| formula | system | method | remark | energy relative to AbBcA BaAcB stacking [meV per unit cell] | interlayer spacing between the facing atomic planes [Å] |
|---|---|---|---|---|---|
| bilayer of α-In2Se3-type In2Te3 (fourfold side down) in AbBcA AcCbA stacking | sites labeled bottom to top, uppercase for anions and lowercase for cations | rev-vdW-DF2 | not checked against measurements; rough, as the gap is nearly or fully closed; a layer's own planes slip at some shifts, so it may keep its form only by symmetry; sensitive to the choice of valence shells | 123.40 | 4.110 |